Simulation summary

Q: What does r2SCAN+rVV10 give for an ultrathin sheet of GeBi2Te4 (space group R-3m, No. 166) (2 layers thick)?
A: The hole mass (harmonic mean over directions) is 0.268 m_e.

Q: What does MS2 give for an ultrathin sheet of BN (space group P-6m2, No. 187) (1L)?
A: The ionization potential is 5.90 eV.

Task: estimate the PBE result for the (11-20) surface of Al2AsSb (space group R3m) (10.6 Å film).
Answer: ionization potential 4.97 eV

Task: estimate the PBEsol result for a (010)-oriented TiNbB2 surface (space group Amm2, No. 38) (6.5 Å thick layer).
Answer: surface energy 3.84 J/m2

Task: estimate the revTPSS result for Sc2GaN3 (space group P-3m1, No. 164) (remark: doubtful: it includes the strain energy of another functional's geometry).
Answer: formation energy -1.35 eV/atom

Task: estimate the r2SCAN+rVV10 result for AsP (space group R3m, No. 160).
Answer: volume 19.1 Å³/atom

Task: estimate the rev-vdW-DF2 result for SnPb2CGe2 (space group I-4m2, No. 119).
Answer: density of states within about 0.2 eV of the Fermi level 0.273 states/eV per atom

Q: What does PET-OMat-S (machine-learned potential) give for V_Sb^{0} in La2Sb (space group I4/mmm, No. 139) (supercell of 30 atoms, under antimony-rich conditions)?
A: The formation energy is 4.05 eV.

Task: estimate the PBEsol result for Ga substituting for Si in Hf2SnSiO8 (space group I-4m2) (1 in 4).
Answer: lattice constant a 6.672 Å, lattice constant c 6.457 Å, mean distance from the doped site to its 4 nearest neighbours 1.829 Å and change in volume per atom 1.223 %

Task: estimate the PBE result for SnSiGe2 (space group R3m) (remark: doubtful: it includes the strain energy of another functional's geometry).
Answer: formation energy 0.10 eV/atom

Task: estimate the LAK result for an ultrathin sheet of HfSnSe2S2.
Answer: electron affinity 6.08 eV

Q: What does r2SCAN give for V_C^{0} (next to 4 Si) in SnSiC2 (space group P3m1, No. 156) (supercell size: 32 atoms, reference: pure elements) (remark: doubtful: it includes the strain energy of another functional's geometry)?
A: The formation energy is 3.41 eV.